| Formula | Space group | System | Method | Remark | Result |
|---|---|---|---|---|---|
| CaTiSb2 | R3m | - | r2SCAN+SOC | - | density of states within about 0.2 eV of the Fermi level 0.392 states/eV per atom |
| Ti4Ga2CN | P-3m1 | - | r²SCAN | doubtful: the average over energy may be far from the value at the Fermi level itself, and can even change the other way | density of states within about 0.2 eV of the Fermi level 0.411 states/eV per atom |
| Zr3S3Se2Te | P3m1 | -1.6% isotropic strain within the (0001) plane | rVV10 | - | density of states within about 0.2 eV of the Fermi level 0.229 states/eV per atom; energy relative to the unstrained cell 4.786 meV/atom; mean in-plane stress, positive in tension -2.072 GPa |
| Ti2ZnN MAX phase | - | uniaxial strain ∥ [1-100]: +2.4% | GGA-PBEsol | - | density of states within about 0.2 eV of the Fermi level 0.498 states/eV per atom; energy relative to the unstrained cell 6.051 meV/atom; uniaxial stress, positive in tension 6.410 GPa |
| BaAu2Ga2 | I4/mmm | - | revTPSS | - | density of states within about 0.2 eV of the Fermi level 0.563 states/eV per atom |
| HfRu2Si2 | I4/mmm | - | HSE12s+SOC | - | density of states within about 0.2 eV of the Fermi level 0.243 states/eV per atom |
| TiAgZnCd | P4mm | - | HISS | - | density of states within about 0.2 eV of the Fermi level 0.503 states/eV per atom; mean Fermi velocity 5.456 10⁵ m/s |
| Au2ZnSnSeTe3 | Cm | - | GGA-PBEsol | - | density of states within about 0.2 eV of the Fermi level 0.212 states/eV per atom |
| BaAgAu2Zn | I-4m2 | - | r²SCAN | - | density of states within about 0.2 eV of the Fermi level 0.427 states/eV per atom; Drude plasma energy (mean over directions) 4.912 eV; Drude plasma energy (in the basal plane) 4.864 eV; Drude plasma energy (along c) 5.009 eV; resistivity times mean free path, ρλ (mean over directions) 15.66 10⁻¹⁶ Ω m²; resistivity times mean free path, ρλ (in the basal plane) 16.00 10⁻¹⁶ Ω m² |
| Ga3AlN3As | Pm | -1.2% isotropic strain within the (001) plane | vdW-DF-cx | - | density of states within about 0.2 eV of the Fermi level 0.056 states/eV per atom |
| Pt3Cu | I4/mmm | - | HSE | - | density of states within about 0.2 eV of the Fermi level 0.911 states/eV per atom; mean Fermi velocity 3.415 10⁵ m/s |
| CdO (cadmium monoxide) | Pm-3m | - | LDA | - | density of states within about 0.2 eV of the Fermi level 0.323 states/eV per atom; mean Fermi velocity 1.540 10⁵ m/s |